Computed values

crystal; case; functional; remark; result
an isolated pair of neutral Sr and Hf atoms; lowest electronic state found, relative to the separate atoms; scalar-relativistic CCSD(T); "not checked against measurements; lacks spin-orbit coupling, which matters here"; "interaction potential at an internuclear distance of 1.8 Å 10.23 eV; interaction potential at an internuclear distance of 2 Å 5.115 eV; interaction potential at an internuclear distance of 2.2 Å 2.798 eV; interaction potential at an internuclear distance of 2.4 Å 1.604 eV; interaction potential at an internuclear distance of 2.6 Å 0.718 eV; interaction potential at an internuclear distance of 2.8 Å 0.269 eV"
an isolated pair of neutral Mg and Sr atoms; lowest electronic state found, relative to the separate atoms; scalar-relativistic LDA; not checked against measurements; "interaction potential at an internuclear distance of 1.1 Å 68.52 eV; interaction potential at an internuclear distance of 1.2 Å 48.62 eV; interaction potential at an internuclear distance of 1.3 Å 34.37 eV; interaction potential at an internuclear distance of 1.4 Å 24.49 eV; interaction potential at an internuclear distance of 1.5 Å 17.71 eV; interaction potential at an internuclear distance of 1.6 Å 13.08 eV"
an isolated pair of neutral He and La atoms; lowest electronic state found, relative to the separate atoms; scalar-relativistic PBE0; not checked against measurements; "interaction potential at an internuclear distance of 2.4 Å 0.206 eV; interaction potential at an internuclear distance of 2.6 Å 0.149 eV; interaction potential at an internuclear distance of 2.8 Å 0.117 eV; interaction potential at an internuclear distance of 3 Å 0.091 eV; interaction potential at an internuclear distance of 3.25 Å 0.063 eV"
Sc + Mo system (two neutral atoms in free space); lowest state found, E(AB) − E(A) − E(B); scalar-relativistic LDA; not checked against measurements; "interaction potential at an internuclear distance of 1.2 Å 38.24 eV; interaction potential at an internuclear distance of 1.3 Å 21.39 eV; interaction potential at an internuclear distance of 1.4 Å 10.74 eV; interaction potential at an internuclear distance of 1.5 Å 4.211 eV; interaction potential at an internuclear distance of 1.6 Å 0.447 eV; interaction potential at an internuclear distance of 1.8 Å -2.982 eV"
an isolated pair of neutral Ca and Te atoms; lowest electronic state found, relative to the separate atoms; scalar-relativistic MP2; not checked against measurements; "interaction potential at an internuclear distance of 0.25 Å 10683.9 eV; interaction potential at an internuclear distance of 0.3 Å 6978.7 eV; interaction potential at an internuclear distance of 0.35 Å 4708.1 eV; interaction potential at an internuclear distance of 0.4 Å 3310.0 eV; interaction potential at an internuclear distance of 0.45 Å 2410.6 eV; interaction potential at an internuclear distance of 0.5 Å 1808.7 eV"
an isolated pair of neutral Si and Sc atoms; lowest electronic state found, relative to the separate atoms; scalar-relativistic LDA; not checked against measurements; "interaction potential at an internuclear distance of 1.6 Å 2.805 eV; interaction potential at an internuclear distance of 1.8 Å -0.785 eV; interaction potential at an internuclear distance of 2 Å -2.360 eV; interaction potential at an internuclear distance of 2.2 Å -2.935 eV"
an isolated pair of neutral W and Ir atoms; lowest electronic state found, relative to the separate atoms; scalar-relativistic Hartree-Fock; "not checked against measurements; lacks spin-orbit coupling, which matters here"; "interaction potential at an internuclear distance of 1.1 Å 175.6 eV; interaction potential at an internuclear distance of 1.2 Å 107.7 eV; interaction potential at an internuclear distance of 1.3 Å 65.80 eV; interaction potential at an internuclear distance of 1.4 Å 39.93 eV; interaction potential at an internuclear distance of 1.5 Å 24.10 eV; interaction potential at an internuclear distance of 1.6 Å 14.47 eV"
an isolated pair of neutral Ar and Cu atoms; lowest electronic state found, relative to the separate atoms; scalar-relativistic LDA; not checked against measurements; "interaction potential at an internuclear distance of 0.5 Å 998.7 eV; interaction potential at an internuclear distance of 0.6 Å 539.4 eV; interaction potential at an internuclear distance of 0.7 Å 296.7 eV; interaction potential at an internuclear distance of 0.8 Å 172.8 eV; interaction potential at an internuclear distance of 0.9 Å 106.3 eV; interaction potential at an internuclear distance of 1 Å 67.61 eV"
Ni + Sn system (two neutral atoms in free space); lowest state found, E(AB) − E(A) − E(B); scalar-relativistic CCSD(T); not checked against measurements; "interaction potential at an internuclear distance of 1.5 Å 14.11 eV; interaction potential at an internuclear distance of 1.6 Å 7.814 eV; interaction potential at an internuclear distance of 1.8 Å 1.180 eV; interaction potential at an internuclear distance of 2 Å -1.399 eV"
N + Co system (two neutral atoms in free space); lowest state found, E(AB) − E(A) − E(B); scalar-relativistic Hartree-Fock; not checked against measurements; "interaction potential at an internuclear distance of 0.4 Å 767.6 eV; interaction potential at an internuclear distance of 0.45 Å 551.4 eV; interaction potential at an internuclear distance of 0.5 Å 391.4 eV; interaction potential at an internuclear distance of 0.6 Å 198.1 eV; interaction potential at an internuclear distance of 0.7 Å 105.6 eV; interaction potential at an internuclear distance of 0.8 Å 59.85 eV"
Sn + Pt system (two neutral atoms in free space); lowest state found, E(AB) − E(A) − E(B); scalar-relativistic r²SCAN; "not checked against measurements; lacks spin-orbit coupling, which matters here"; "interaction potential at an internuclear distance of 1.1 Å 199.9 eV; interaction potential at an internuclear distance of 1.2 Å 128.8 eV; interaction potential at an internuclear distance of 1.3 Å 83.02 eV; interaction potential at an internuclear distance of 1.4 Å 52.33 eV; interaction potential at an internuclear distance of 1.5 Å 31.78 eV; interaction potential at an internuclear distance of 1.6 Å 18.20 eV"
Sn + W system (two neutral atoms in free space); lowest state found, E(AB) − E(A) − E(B); scalar-relativistic LDA; "not checked against measurements; lacks spin-orbit coupling, which matters here"; "interaction potential at an internuclear distance of 1.1 Å 178.6 eV; interaction potential at an internuclear distance of 1.2 Å 116.4 eV; interaction potential at an internuclear distance of 1.3 Å 75.94 eV; interaction potential at an internuclear distance of 1.4 Å 49.32 eV; interaction potential at an internuclear distance of 1.5 Å 31.49 eV; interaction potential at an internuclear distance of 1.6 Å 19.73 eV"
Ca + Sr system (two neutral atoms in free space); lowest state found, E(AB) − E(A) − E(B); scalar-relativistic MP2; not checked against measurements; interaction potential at an internuclear distance of 4 Å -0.034 eV
V + Cr system (two neutral atoms in free space); lowest state found, E(AB) − E(A) − E(B); scalar-relativistic LDA; not checked against measurements; "interaction potential at an internuclear distance of 0.5 Å 1020.9 eV; interaction potential at an internuclear distance of 0.6 Å 520.1 eV; interaction potential at an internuclear distance of 0.7 Å 272.1 eV; interaction potential at an internuclear distance of 0.8 Å 146.9 eV; interaction potential at an internuclear distance of 0.9 Å 80.90 eV; interaction potential at an internuclear distance of 1 Å 43.70 eV"
Be + Cs system (two neutral atoms in free space); lowest state found, E(AB) − E(A) − E(B); scalar-relativistic ωB97M-V; not checked against measurements; "interaction potential at an internuclear distance of 0.125 Å 10000.2 eV; interaction potential at an internuclear distance of 0.15 Å 7307.3 eV; interaction potential at an internuclear distance of 0.2 Å 4293.5 eV; interaction potential at an internuclear distance of 0.25 Å 2695.0 eV; interaction potential at an internuclear distance of 0.3 Å 1784.2 eV; interaction potential at an internuclear distance of 0.35 Å 1244.1 eV"
an isolated pair of neutral Ne and Kr atoms; lowest electronic state found, relative to the separate atoms; scalar-relativistic LDA; the same calculation in r2SCAN missed its lab check on noble gases' repulsion below 80 eV; "interaction potential at an internuclear distance of 2.8 Å 0.007 eV; interaction potential at an internuclear distance of 3 Å -0.020 eV"